First-principles data

NbSi4Ti (space group Amm2) by PET-OMat-S (machine-learned potential) -> E_f -0.5 eV per atom
Bi2CaLi2Sr (space group P-3m1) by DFT (r2SCAN) -> E_f -1.0 eV per atom
RhNiHg2 (space group P4/mmm) by hybrid DFT (HSE06) -> E_f 0.1 eV per atom
Al2CdSeTe3 (space group P1) by DFT (LDA) (remark: doubtful: it includes the strain energy of another functional's geometry) -> E_f -0.5 eV per atom
Nb2Si (space group P-62m) by DFT (r2SCAN) -> E_f -0.5 eV per atom
orthorhombic lanthanum lutetium oxide by hybrid DFT (HSE06) -> E_f -3.6 eV per atom
AlF6NaSn (space group P1) by PET-MAD-S 1.6+D3(BJ) (machine-learned potential) (remark: doubtful: it relaxed to a cell whose proportions differ from the given one's by over 8%) -> E_f -3.2 eV per atom
F5SSeSi (space group Cm) by MS-B86bl (remark: doubtful: it includes the strain energy of another functional's geometry) -> E_f -1.9 eV per atom
Co4Ge2Mn3 (space group P-3m1) by DFT (r2SCAN) -> E_f -0.2 eV per atom
AlPd3 (space group Pm-3m) by vdW-DF-cx -> E_f -0.6 eV per atom
CdInSr (space group C2/m) by AM05 (remark: doubtful: it includes the strain energy of another functional's geometry) -> E_f -0.4 eV per atom
Fe5Al4Si (space group P4/mmm) by PET-OMat-S (machine-learned potential) -> E_f -0.4 eV per atom
SrGa2Se2Te2 (space group Cccm) by DFT (r2SCAN) -> E_f -1.0 eV per atom
NiPdZr4 (space group P4/mmm) by DFT (PBEsol) -> E_f -0.4 eV per atom
C4InScZr2 (space group Cmmm) by MACE-MPA-0 (machine-learned potential) -> E_f -0.1 eV per atom
Cu2In2SSe2Te (space group C2) by DFT (r2SCAN) -> E_f -0.5 eV per atom